DFT results

Q: What does MS-B86bl give for Y2PtNi [#123]?
A: The atomic volume is 20 Å^3/atom.

Q: What does EAM (force field) give for Ta2Pd [#140]?
A: The atomic volume is 18 Å^3/atom.

Task: estimate the DFT (LDA) result for ordered In0.5Al0.5S [#9] (remark: doubtful).
Answer: atomic volume 22 Å^3/atom

Q: What does DFT-PBEsol give for ordered Pd2Si0.75Ge0.25 [#107]?
A: The atomic volume is 15 Å^3/atom.

Task: estimate the MS0 result for HfCuZn [P-6m2].
Answer: atomic volume 15 Å^3/atom

Q: What does MACE-MPA-0+D3(BJ) (machine-learned potential) give for AlClI2 [P1]?
A: The atomic volume is 31 Å^3/atom.

Q: What does DFT-PBEsol give for IrAlS [Pmn21]?
A: The atomic volume is 16 Å^3/atom.

Q: What does MACE-MPA-0 (machine-learned potential) give for LaYV2O8 [I-4m2] (at 12 GPa)?
A: The atomic volume is 14 Å^3/atom.